Computed values

Compound & Symmetry & Case & Functional & Remark & Energy of formation [eV] \\
\hline
Ti3NbGe5Si3 & P2 & neutral Ge vacancy (next to 8 Ge, 2 Nb, 1 Si and 3 Ti), 36-atom cell, from the pure elements & rSCAN & doubtful: it includes the strain energy of another functional's geometry & 1.6 \\
Sc5In3N8 & Fmm2 & neutral Sc vacancy (site 4 of 4), 32-atom cell, from the pure elements & OFR2 & doubtful: it includes the strain energy of another functional's geometry & 9.1 \\
tin germanide (SnGe$_7$) & C2/m & neutral Ge antisite on the Sn site, 32-atom supercell, Ge-rich conditions & PET-OMat-S (machine-learned potential) & - & 0.1 \\
Mg2Au9Zn & P4/mmm & neutral Au vacancy (site 1 of 4), 24-atom cell, from the pure elements & HSE06 hybrid DFT & doubtful: it includes the strain energy of another functional's geometry & 0.4 \\
La-Pd-Au compound La$_5$Pd$_2$Au & I4/mcm & neutral vacant La site (14-fold site), pure-element reservoirs, 32-atom supercell & HSE06 hybrid DFT & doubtful: it includes the strain energy of another functional's geometry & 0.9 \\
InAl$_3$PAs$_3$ & P3m1 & neutral Al antisite on the In site, pure-element reservoirs, 32-atom supercell & PET-OMat-S (machine-learned potential) & - & -0.8 \\
Na$_2$Ba$_2$UO$_2$S$_4$ & P$\bar{1}$ & neutral Ba self-interstitial, pure-element reservoirs, 44-atom supercell & DFT (PBEsol) & - & -1.9 \\
Au-Ag-Ga compound Au$_{12}$Ag$_3$Ga & P4/mmm & neutral vacant Au site (site 3 of 5), pure-element reservoirs, 32-atom supercell & r2SCAN+D3(BJ)+SOC & doubtful: it includes the strain energy of another functional's geometry & 1.0 \\
V-Fe-Rh compound VFeRh$_{14}$ & P4/mmm & neutral vacant Rh site (site 1 of 5), pure-element reservoirs, 32-atom supercell & PET-OMat-S (machine-learned potential) & - & 1.6 \\
barium silver zinc germanide (Ba$_2$AgZn$_4$Ge$_3$) & P$\bar{4}$m2 & neutral vacant Ag site, pure-element reservoirs, 40-atom supercell & optB86b-vdW & doubtful: it includes the strain energy of another functional's geometry & 0.2 \\
Sr2LaCoMnO7 & I4mm & neutral Sr vacancy (9-fold site), 48-atom cell, from the pure elements & BLYP & doubtful: it includes the strain energy of another functional's geometry & 6.0 \\
In4GaAl3Sb8 & R3m & neutral Ga-on-In antisite (site 1 of 2), 32-atom cell, from the pure elements & r2SCAN meta-GGA & - & 0.0 \\
POF & P2$_1$ & neutral vacant F site, pure-element reservoirs, 36-atom supercell & r2SCAN+D4 & doubtful: it includes the strain energy of another functional's geometry & 4.7 \\
Zr-Au-Ga compound Zr$_4$AuGa & P4/mcc & neutral vacant Zr site, pure-element reservoirs, 24-atom supercell & DFT (PBEsol) & - & 2.9 \\
tungsten molybdenum silicide (W$_3$MoSi$_8$) & P4/mmm & neutral vacant W site (site 1 of 2), pure-element reservoirs, 48-atom supercell & MACE-MPA-0 (machine-learned potential) & - & 3.0 \\
Ba-Pt-Au compound Ba$_6$Pt$_2$Au & P$\bar{3}$1m & neutral Au antisite on the Pt site, pure-element reservoirs, 27-atom supercell & r2SCAN meta-GGA & doubtful & 0.6 \\